First-principles data

- Mg3Be2Se2Te3 (space group R3m), +2% biaxial strain in the (0001) plane: r²SCAN volume 27 Å³ per atom
- CoFe2LaC (space group P4/mmm): r²SCAN+SOC mean density of states in a window of roughly ±0.2 eV centred on E_F 0.704 states/eV per atom, maximum local spin moment 2.627 μB, largest absolute orbital contribution to an atom's magnetic moment 0.085 μB
- IrNi5Co (space group I4mm): PBEsol E_form 0.1 eV atom⁻¹
- PbGe3 (space group I-42d): r²SCAN mean density of states in a window of roughly ±0.2 eV centred on E_F 0.056 states/eV per atom
- Cu2CaBaAs2 (space group P-3m1): PET-OMAD-S (machine-learned potential) volume 22 Å³ per atom
- Hf5C4As (space group Immm): MACE-MPA-0 (machine-learned potential) E_form -0.9 eV atom⁻¹
- Fe2CrScC (space group P4/mmm): PBEsol E_form -0.1 eV atom⁻¹
- SrNaSb (space group P63/mmc): r²SCAN E_form -0.9 eV atom⁻¹
- Ni2PdCoFe4 (space group I4/mmm): PBEsol+DMFT largest long-lived d-shell local moment in the paramagnetic state 2.199 μB, maximum instantaneous local moment of a d shell 2.569 μB
- VTiTaB3 (space group Imm2): rev-vdW-DF2 volume 11 Å³ per atom
- SrCo2SiGe (space group I4mm), on the lattice of SrRh2SiGe: LDA magnetization M 0.1 μB per atom
- Yb4SiSe3 (space group Pmmm): PBEsol volume 24 Å³ per atom
- Rb3TcO4 (space group I-42m), +1% uniaxial strain along [100]: HSE06 calculated minimum direct energy gap 2.611 eV, E_strain 0.268 meV atom⁻¹, uniaxial stress (tension positive) 0.437 GPa
- Cd6Pb2S7Se (space group P3m1): LDA (remark: doubtful: it includes the strain energy of another functional's geometry) E_form -0.5 eV atom⁻¹
- Na6Cs3SbAs2O12 (space group I222), +4.5% shear strain between [010] and [001]: PET-OMAD-S (machine-learned potential) E_strain 1.659 meV atom⁻¹, shear stress σ_s 0.693 GPa
- GaBiTe2 (space group R-3m): GAM CBM effective mass 0.14 m0